KCuTe, (11$\bar{2}$0) thin film, approximately 11 Å thick, indexed in the ordered unit cell, with Na on the outermost K sites; HSE06; electron affinity: 2.9 eV
tetragonal DyCuSb$_{2}$ [P4/nmm], (100) surface, film thickness 4.3 Å; PBEsol; work function: 3.8 eV
triclinic MgGaAlSeS$_{2}$Te [P1]; PBEsol; shear modulus (Hill average): 18.87 GPa; Young's modulus (Hill average): 48.40 GPa; highest zone-centre vibration of the computed cell: 430.0 cm⁻¹; energy of mixing from MgGaAlSe3Te and MgGaAlS3Te in the P1 structure: 1.395 meV/atom; Poisson's ratio (Hill average): 0.283; longitudinal speed of sound in a polycrystal: 4.092 km/s
tetragonal LaRh$_{4}$Sn$_{6}$ [I$\bar{4}$2m], (001) surface, film thickness 9.6 Å; PBEsol; surface energy: 1.1 J/m2